formula & space group & system & method & remark & isotropic ³¹P hyperfine coupling a [MHz] & axial ³¹P hyperfine coupling b (A∥ = a + 2b) [MHz] \\
\hline
zinc-blende GaP & F-43m & interstitial P, charge 0, spin 1/2, about Cs symmetry, nucleus: P with 1 P at 2.10 Å and 1 Ga at 2.24 Å, part of the defect and with the most spin & r2SCAN on HSE06 geometries & the isotropic part lacks core polarization & 134 & 191 \\